At the HSE06 level, a neutral nickel monovacancy (VNi) (site 2 of 3) in Ni₅Si (space group Pmmn) (24-atom cell) shows a density of states within about 0.4 eV of the Fermi energy of 0.306 states/eV per atom, a spin polarisation near the Fermi level of -27.90 %, a total spin moment ms of the cell of 11.59 Bohr magnetons and a largest on-site spin moment of 0.868 Bohr magnetons. At the PBEsol level, Ca₂Pd₆Sb (space group C2/m) (remark: without LO-TO splitting) shows a maximum zone-center phonon frequency (no LO-TO splitting) of 263 1/cm. At the r2SCAN level, the (1 0 0) surface plane of Na₂TlPS₄ (space group I4̄2m) (14.1 Å film) shows an EA of 3.12 eV. At the LDA level, Mn substituting for Ge in orthorhombic MgGeN2 (space group Pna21) (1 in 8) (remark: doubtful: it includes the strain energy of another functional's geometry) shows a substitution energy of 1.51 eV. At the r2SCAN level, silicon-site antimony (SbSi) in Ta₄SiSe₈ (space group F4̄3m) (1 in 4) shows a substitution energy of -0.02 eV. According to PBEsol, germanium-site chromium (CrGe) in monoclinic In₂Ge₂O₇ (1 in 8) has a substitution energy of -0.27 eV. According to PBEsol, a neutral aluminum monovacancy (VAl) (site 1 of 2) in AlSeO₄F (space group P1̄) (28-atom cell) has a total spin moment ms of the cell of 3 Bohr magnetons and a largest on-site spin moment of 0.526 Bohr magnetons. According to r2SCAN+SOC, the (101̄0) surface plane of Mg₃Y₃Pt₂Al (space group P6̄2m) (12.9 Å film) has a work function of 3.19 eV.